Calculated properties

thermal ALD of NiAl on Al-terminated NiAl(100) from Ni(iPr-dad)2, then Al(CH3)2Cl, then H2, doses: 10 Pa for 2 s then 100 Pa for 10 s then 100 Pa for 10 s, with 5 s purges, iPr-dad: 1,4-diisopropyl-1,4-diazabutadiene | a mean-field microkinetic model on r2SCAN+rVV10//rev-vdW-DF2 (worse than guessing on published processes) (remark: this model missed its lab check; the model has no sink for the precursor's carbon, so any that stays limits growth; some by-products' volatility is assumed; saturation is unsure, as dense layers rebuild the surface; no growth of NiAl, with solid C favoured; that may be false, as this functional puts deposition too far uphill; not yet steady) | net Al atom uptake per ALD cycle at 200 °C 0.012 atoms/nm² | net Ni atom uptake per ALD cycle at 200 °C 0.00 atoms/nm²